Calculated properties

r2SCAN predicts that NaTa$_{3}$N$_{4}$ (P$\bar{3}$m1) has a density ρ of 11.56 g/cc, an E$_{hull}$ (compound itself excluded from the hull) of 175 meV/atom, a cohesive energy (E$_{coh}$) of 6.55 eV/atom and a D(E$_{F}$) of 0.04 per eV per atom.

r2SCAN+rVV10 predicts that MnZn$_{5}$Sn$_{5}$SiSb$_{3}$As$_{9}$ (P1) has a formation energy per atom of -0.2 eV/atom.

r2SCAN predicts that Cs$_{2}$CaSiO$_{4}$ (I$\bar{4}$) has a magnetization M of 0.0 μ_B/atom.

r2SCAN predicts that TiGe$_{2}$O$_{6}$ (C2/c) has a bulk modulus B$_{0}$ of 95 GPa.

r2SCAN predicts that RuP (P2$_{1}$3) has a volume of 14 A^3/atom.

r2SCAN gives LaHfSbO$_{6}$ (P312) a magnetization M of 0.0 μ_B/atom.

r2SCAN+D4 gives Ti$_{2}$Nb$_{4}$N$_{3}$Cl$_{5}$F (Cm) an energy of exfoliation of 11.6 meV/Å².

r2SCAN gives Zn$_{3}$N$_{2}$ (Ia$\bar{3}$) a formation energy per atom of 0.0 eV/atom. When it is measured, the formation enthalpy is -5.4 kcal/mol (298.15 K).

r2SCAN predicts that Dy$_{3}$NiPd (C2/m) (remark: 4f moments left out) has a magnetization M of 0.1 μ_B/atom.

r2SCAN gives Cd2AlTaO6 (P21/c) an ion-clamped dielectric constant (r²SCAN) of 4.65.

r2SCAN gives a Ta$_{7}$Nb$_{12}$N$_{20}$(0001) slab (P$\bar{6}$m2) a WF of 6.5 eV.

r2SCAN predicts that Zr$_{3}$Ge$_{5}$ (Cmcm) has a formation energy per atom of -0.7 eV/atom.

r2SCAN predicts that a Hf$_{4}$CN(01$\bar{1}$2) slab (R$\bar{3}$m) has a WF of 3.6 eV.

r2SCAN predicts that La$_{8}$Rh$_{7}$ (P$\bar{3}$m1) has a bulk modulus B$_{0}$ of 71 GPa.

PBEsol predicts that ScIr$_{3}$B (Pm$\bar{3}$m) has a bulk modulus B$_{0}$ of 260 GPa.

r2SCAN predicts that the (101) surface of TiNi14Si (P4/mmm) (remark: on the TiNi7 side of (101), with the saddle 0.50 eV below the gas) has a r2SCAN E$_{act}$ for surface dissociation of NH$_{3}$ (gas-phase initial state) of 0.00 eV.

r2SCAN predicts that Y4ThN5 (I4/m) has a magnetization M of 0.0 μ_B/atom.

r2SCAN+rVV10 predicts that Ti15S28 (P312) has a formation energy per atom of -1.5 eV/atom.

r2SCAN+rVV10 gives BaO$_{3}$ (P$\bar{4}$2$_{1}$m) a formation energy per atom of -1.5 eV/atom.

r2SCAN+rVV10 predicts that LiCa$_{3}$AlAs$_{2}$S$_{2}$ (P2$_{1}$/c) has a formation energy per atom of -1.7 eV/atom.

r2SCAN gives YB3O6 (P21) a magnetization M of 0.0 μ_B/atom.

r2SCAN gives Sc$_{3}$Zr$_{2}$N$_{4}$ (R$\bar{3}$m) a density ρ of 5.23 g/cc, an E$_{hull}$ (compound itself excluded from the hull) of 60 meV/atom, a cohesive energy (E$_{coh}$) of 6.59 eV/atom and a D(E$_{F}$) of 0.32 per eV per atom.

r2SCAN predicts that CuMoSBr (P6$_{3}$/m) has a volume of 24 A^3/atom.

r2SCAN+U gives a BaCaFe$_{2}$O$_{5}$(101) slab (P4/mmm) (terminated at a different atomic plane) (remark: may be polar) a surface energy of 1.3 J m⁻².

r2SCAN gives the (001) surface of BaSrZrTiN4 (P4mm) a surface energy of 0.6 J m⁻².

r2SCAN+rVV10 gives K$_{2}$AgSbS$_{3}$ (P2$_{1}$3) a density ρ of 3.48 g/cc, an E$_{hull}$ (compound itself excluded from the hull) of 25 meV/atom and a cohesive energy (E$_{coh}$) of 3.27 eV/atom.

r2SCAN gives RbHfZr$_{2}$TaN$_{5}$ (R3m) a formation energy per atom of -1.5 eV/atom.

r2SCAN+rVV10 gives Mg2In12Sn10PTe23 (Imm2) a density ρ of 6.47 g/cc, a cohesive energy (E$_{coh}$) of 3.09 eV/atom and a D(E$_{F}$) of 0.36 per eV per atom.

r2SCAN gives a LaCrSi$_{2}$(101) slab (Cmcm) a surface energy of 1.3 J m⁻².

HSE06 predicts that GeSi7C8 (P3m1) has a theoretical energy gap of 3.2 eV.

r2SCAN gives MnV$_{2}$S$_{3}$ (Immm) a largest atomic magnetic moment of 4.26 μB, a μ_0M_s of 0.00 T and an energy of the lowest non-ferromagnetic order relative to the ferromagnetic state of -146 meV per magnetic atom.

HSE06 gives RbSbOF$_{4}$ (P2$_{1}$/m) a theoretical direct gap E$_{g}$^dir of 5.71 eV and a theoretical band-gap energy (incl. SOC) of 5.69 eV.